First-principles data

GeMoO4 [I41md] was studied in r2SCAN0, where its net spin moment equals 0.3 Bohr magnetons per atom.
Within DFT-r2SCAN, PbVO3 [P4mm] is found to have a maximum local magnetic moment of 0.69 μB, a magnetization of 0.00 T and a ferromagnetic stabilization energy relative to the lowest competing magnetic order of -19 meV per magnetic atom.